Calculated properties

When W5AlTa4 [P4/mmm] (+1.2% biaxial strain in the (100) plane) is calculated with HSE06 hybrid DFT, the average volume per atom is 17 A^3/atom.
We ran PET-OMAD-S (machine-learned potential) on AlNb4Ti5 [P4/mmm] and found that its average volume per atom is 17 A^3/atom.
When ZnGeP2 [Fdd2] is calculated with r²SCAN+rVV10, the median of the optical transition energies is 4.444 eV.
We ran DFT (PBEsol) on Au2In2S3Te [C2] and found that its enthalpy of formation is -0.3 eV per atom.